Calculated properties

Sr2TiNbO6 (P4/mmm), on the lattice of Sr2ZrNbO6 | vdW-DF-cx | density of states within about 0.2 eV of the Fermi level: 0.241 states/eV per atom
anti-K2NiF4-type Ba$_4$As$_2$O | HSE06@PBE | calculated band gap: 1.27 eV